DFT results

DFT-r2SCAN run on InGaZnO4 (amorphous), Zn atom (neighbours O at 1.94, 1.94, 2.12, 2.16 and 2.49 Å; nearest metal Zn at 2.89 Å; 4.74 Å from the defect) at an O vacancy (charge +1; the missing O was bonded to 1 In, 1 Ga and 2 Zn; nearest metals Ga at 1.9 Å, Zn at 2.2 Å, Zn at 2.3 Å, In at 2.5 Å and Zn at 3.3 Å) (remark: not checked against measurements; a learned potential made the glass; it may ionize in a larger cell; the isotropic part lacks core polarization; this form is never the stable one in HSE06) finished: isotropic ⁶⁷Zn hyperfine coupling = 26.4 MHz, principal ⁶⁷Zn hyperfine value (smallest in size) = 25.5 MHz, principal ⁶⁷Zn hyperfine value (middle in size) = 26.0 MHz, principal ⁶⁷Zn hyperfine value (largest in size) = 27.6 MHz
LAK on r2SCAN+rVV10 geometries run on 2H-MoTe2 (P63/mmc) with Ta on 12.5% of the Mo sites (1.6×10²¹ cm⁻³), bulk layered crystal, periodic array of neutral dopants, at the undoped r2SCAN+rVV10 lattice, no spin-orbit coupling (remark: not checked against measurements) finished: shift of the valence band edge on doping (aligned at the host's cores) = 0.141 eV, spectral weight kept by the valence band edge = 92 %, share of the valence band edge on Ta = 7.5 %, spin splitting of the valence band edge (minority minus majority) = 0.049 eV, shift of the conduction band edge on doping (aligned at the host's cores) = 0.089 eV, spectral weight kept by the conduction band edge = 92 %
DFT-PBEsol run on Al3Li (space group Pm-3m), randomly placed Li atoms on Al sites, 5.8 per 100 lattice sites, or 8% of the Al sites finished: root-mean-square displacement of the atoms from their lattice sites = 0.03 Å, largest principal strain against the perfect crystal at equal volume (in any cell, uncertain by up to 2 points) = 0.3 %
r2SCAN ΔSCF on r2SCAN+rVV10 geometries run on dried amorphous SiO2, with strained, exposed Si and 1.4 free OH per nm², Hf atom (in Cl3Hf; bonded to 3 Cl, and to O of the surface) of the adsorbed product of the step O-H* + HfCl4 → O-HfCl3* + HCl, coverage 0.69 per nm² (remark: its lab check passed, but had no case like this; one small patch, and a learned potential made the glass; the surface is metastable, as it has a lower form; its calibration, in a metal, may not carry over; the product may have lower forms; less sure for a transition metal in a compound) finished: core-level Hf 4f7/2 binding energy (from the vacuum level of the adsorbate-free surface, calibrated to one measured line) = 23.37 eV
DFT-HSE06 run on an adatom of Cl on free-standing monolayer arsenene (buckled honeycomb) (remark: not checked against measurements) finished: binding energy of the free neutral atom to the sheet (positive if bound) = 1.39 eV
optB88-vdW//rev-vdW-DF2 run on AlHCl2 adsorbate on Ru(0001) (remark: the same calculation in rev-vdW-DF2 missed its lab check on binding energies) finished: harmonic free energy of adsorption at 10 Pa (200 °C) = -1.58 eV, harmonic free energy of adsorption at 10 Pa (300 °C) = -1.33 eV, harmonic free energy of adsorption at 10 Pa (400 °C) = -1.08 eV
DFT-HSE06 run on Si, nitrogen-gold pair (N_Si–Au_Si), charge -1, spin 1/2, about Cs symmetry, nucleus: N with 3 Si at 1.84 Å, part of the defect, 3.07 Å from the atom with the most spin finished: isotropic ¹⁴N hyperfine coupling a = 0.26 MHz, axial ¹⁴N hyperfine coupling b (A∥ = a + 2b) = 0.28 MHz, quadrupole coupling eQVzz/h of ¹⁴N = -3.22 MHz, field-gradient asymmetry η = 0.01, net spin on the atom (in its Voronoi cell) = 0.006 electrons, net p spin on the atom (in its PAW sphere) = 0.003 electrons
rev-vdW-DF2 run on β-Si3N4(0001) with 6.0 NH2 and 6.0 NH per nm², band of the bend of NH bonded to two Si (mixed with the torsion of NH2 bonded to Si; the 4th highest in wavenumber of 4 such; one mode per cell) at the reacting site before the step N-HfCl3* + NH3 → N-HfCl2(NH2)* + HCl (earlier: HfCl4 binds at N-H and loses Cl as HCl), 1.5 nm² cell (remark: not checked against measurements) finished: infrared intensity (per cell, field normal to the surface) = 0.4 km/mol